DFT results

At the DFT (r2SCAN) level, MoAs3 [P21/m, no. 11] shows an average volume per atom of 20 Å^3/atom.
According to r²SCAN+U, Sr2FeTeO6 [P21/c, no. 14] has an average volume per atom of 13 Å^3/atom.
According to DFT (r2SCAN), ScTcH8 [I-4, no. 82] (spin-unpolarized) has an average volume per atom of 8 Å^3/atom.
At the DFT (r2SCAN) level, Ba4CaGaBi2 [I4/mcm, no. 140] (spin-unpolarized) shows an average volume per atom of 40 Å^3/atom.